Calculated properties

## Bi2 Ca1 S4 (R3̄m)
SevenNet-0+D3(BJ) (machine-learned potential) results
shear modulus (Hill average): 19.24 GPa
Young's modulus (Hill average): 50.42 GPa
elastic constant C11: 81.72 GPa
elastic constant C12: 32.74 GPa
elastic constant C13: 30.62 GPa
elastic constant C33: 55.08 GPa

## Ge3 Si10 Sn1 (R3m), Va(Si) (q = 0) defect (site 4 of 10), 42-atom supercell, elemental reference states
r2SCAN results
formation energy: 1.1 eV

## Ti1 V3(100) (P4/nmm), film 4.5 angstroms in thickness
PBEsol results
work function: 3.7 eV

## Co3 Si5 Zr2 (C2/c), Al(Si) defect (site 1 of 3), 1 out of 20
HSE06 results
density of states within about 0.4 eV of the Fermi level: 0.226 states/eV per atom
spin polarisation near the Fermi level: -0.56 %
net spin moment of the cell: 1.622 μB
largest spin moment on one atom: 0.763 μB

## AgHgF6 (P-1), neutral F vacancy (site 2 of 3), 32-atom cell, from the pure elements
SOGGA11 results
remark: doubtful: it includes the strain energy of another functional's geometry
formation energy: -0.6 eV

## Ni1 Pt1 Ru6 W4 (P1)
vdW-DF2 results
remark: doubtful: it includes the strain energy of another functional's geometry
energy of mixing from W2Ru3Ni and W2Ru3Pt in the Cm structure: -1.483 meV/atom

## Ca1 Ge2 Pt1 Zn1(100) (I4̄m2), film 4.2 angstroms in thickness
r2SCAN+SOC results
theoretical band gap: 0.0 eV

## La4 O2 Sn3 Sr2(101) (I4/mmm), film 9.7 angstroms in thickness
r2SCAN results
mean distance to the nearest neighbour: 2.718 Å
distance between the film's outermost nuclei: 8.686 Å
shortest distance between two atoms: 2.442 Å

## In4Ga3AlP8 (Pm), neutral P vacancy (site 4 of 8), 32-atom cell, from the pure elements
PBEsol results
formation energy: 2.4 eV

## Mg2GeO4 (Pnma)
BLYP+D3(BJ) results
theoretical band gap: 3.7 eV
observed: Mg2GeO4 (spinel, Fd-3m): optical gap 5.1 eV (film, spectroscopic ellipsometry)

## Sn1 Zr3(111) (Pm3̄m), film 7.6 angstroms in thickness
r2SCAN results
theoretical band gap: 0.0 eV
observed: bulk Sn1 Zr3 (A15, Pm-3n): band gap 0 eV (a metal, no gap)

## Gadox (GOS), (101̄1) surface plane, film 5.9 angstroms in thickness
PBEsol+SOC results
net magnetic moment: 2.8 μB per atom

## fluorite-type PtSn₂, Zr(Sn) defect, 1 out of 16
HSE06 results
density of states within about 0.4 eV of the Fermi level: 0.292 states/eV per atom

## In7GaP6Sb2 (Cm), Ge substituting for In (site 4 of 5), 1 in 14
HSE06 results
remark: doubtful: it includes the strain energy of another functional's geometry
substitution energy: 1.4 eV

## Al4N2PAs (P3m1), neutral N vacancy (site 2 of 2), 32-atom cell, from the pure elements
PET-MAD-S 1.6 (machine-learned potential) results
formation energy: 4.1 eV

## C1 Rh1 V2 (P6₃/mmc), Rh(V) (q = 0) defect, 32-atom supercell, elemental reference states
PBEsol results
formation energy: 1.7 eV

## Cu1 Ga1 O1 S1(001) (P2₁/c), film 14.7 angstroms in thickness
HSEsol results
ionization potential: 5.7 eV

## Ag2 Br1 Cl3 (Pm)
rev-vdW-DF2 results
theoretical band gap: 0.0 eV

## Cd2 In2 O5 (R3m)
LDA results
remark: doubtful: it includes the strain energy of another functional's geometry
formation energy: -1.4 eV per atom

## Al1 Ge1 P1(112̄0) (P3m1), film 9.8 angstroms in thickness
SCAN results
ionization potential: 5.3 eV

## NaNiSO4F (C2/c), Li substituting for Na, 1 in 4
r2SCAN results
remark: not the ground state
substitution energy: 0.1 eV

## In3 Ni2 (P3̄m1), Na(Ni) defect, 1 out of 12
HSE06 results
density of states within about 0.4 eV of the Fermi level: 0.264 states/eV per atom

## Hf2TeSe5 (Pm)
r2SCAN+D3(BJ) results
volume: 25 Å³ per atom

## rhombohedral LN (R3c), Cr(Nb) defect, 1 out of 8
vdW-DF-C09 results
net spin moment of the cell: 1 μB
largest spin moment on one atom: 0.899 μB

## YMn2Si2 (I4/mmm), Mo substituting for Mn, 1 in 10
PBEsol results
lattice constant a: 3.847 Å
lattice constant c: 10.37 Å
mean distance from the doped site to its 4 nearest neighbours: 2.458 Å
change in volume per atom: 1.483 %

## Pt3 S8 V1 (P3̄m1), Nb(Pt) defect (site 1 of 2), 1 out of 9
r2SCAN results
remark: doubtful: the run may have ended in a false, metastable or unconverged electronic or spin state
spin polarisation near the Fermi level: 29.32 %
net spin moment of the cell: 2.431 μB

## H1 Se2 Ta1 (R3m), nanosheet, N = 2 layers
LDA results
electron affinity: 4.0 eV

## Ag1 Cu5 (P4/mmm)
r2SCAN+SOC results
density of states within about 0.2 eV of the Fermi level: 0.285 states/eV per atom

## Au2Cu3InSn6 (P-3m1), (10-10) surface, 3.7 Å film
r2SCAN results
work function: 4.5 eV

## Al5 As2 Ga1 P4 (P3m1), Va(P) (q = 0) defect (site 4 of 4), 36 atoms/cell
BEEF-vdW results
remark: doubtful
theoretical widest gap near the Fermi level: 0.427 eV

## U2PtC2 (I4/mmm), (110) surface, 7.4 Å film
PBEsol results
work function: 3.0 eV

## hexagonal gadolinia(112̄0) (P3̄m1), film 7.4 angstroms in thickness
HISS results
theoretical band gap: 4.3 eV
observed: bulk Gd2O3 (Ia-3): band gap 5.2 eV